Calculated properties

| compound | symmetry | theory | remark | bulk over shear modulus | longitudinal sound speed [km/s] | transverse sound speed [km/s] | mean sound speed [km/s] | Debye temperature [K] | minimum lattice thermal conductivity [W/(m K)] |
|---|---|---|---|---|---|---|---|---|---|
| LaAuTeS | R-3m, rhombohedral | r2SCAN+rVV10 | - | 4.01 | 2.93 | 1.27 | 1.43 | 140 | 0.33 |
| Sr2CuRuO6 (strontium copper ruthenium oxide) | I4/m, tetragonal | DFT (r2SCAN) | - | 2.10 | 6.15 | 3.32 | 3.70 | 481 | 1.4 |
| MnInCrO4 (manganese indium chromium oxide) | Imma, orthorhombic | r2SCAN+U | - | 2.67 | 6.55 | 3.28 | 3.68 | 478 | 1.4 |
| NaUI6 (sodium uranium iodide) | C2, monoclinic | r2SCAN+U | - | 1.92 | 1.58 | 0.88 | 0.98 | 82 | 0.15 |
| La-Cu-Ga compound LaCu4Ga | F-43m, cubic | DFT (r2SCAN) | - | 3.21 | 4.25 | 1.99 | 2.24 | 267 | 0.73 |
| CuInHfS4 (copper indium hafnium sulfide) | Imma, orthorhombic | DFT (r2SCAN) | - | 2.37 | 4.80 | 2.50 | 2.79 | 304 | 0.73 |
| CaLa2S2F4 | I4/mmm, tetragonal | DFT (r2SCAN) | - | 1.99 | 5.69 | 3.12 | 3.48 | 401 | 0.99 |
| Ta-Ni-Pd compound TaNiPd | Cmcm, orthorhombic | DFT (r2SCAN) | metallic, and in good metals electrons carry most of the heat | 3.33 | 4.82 | 2.23 | 2.52 | 310 | 0.88 |
| Sr-Al compound Sr4Al5 | P63/mmc, hexagonal | DFT (r2SCAN) | metallic, and in good metals electrons carry most of the heat | 1.44 | 4.78 | 2.87 | 3.17 | 309 | 0.62 |
| BaCu(SeO3)2 | Pmn21, orthorhombic | DFT (r2SCAN) | - | 1.98 | 3.95 | 2.17 | 2.42 | 287 | 0.73 |
| Ba-Ag-Zn-Sn compound Ba2Ag3ZnSn4 | P-4m2, tetragonal | DFT (r2SCAN) | metallic, and in good metals electrons carry most of the heat | 2.66 | 3.37 | 1.69 | 1.89 | 189 | 0.42 |
| VAs2O7 | P21, monoclinic | r2SCAN+U | - | 1.74 | 5.08 | 2.90 | 3.22 | 400 | 1.1 |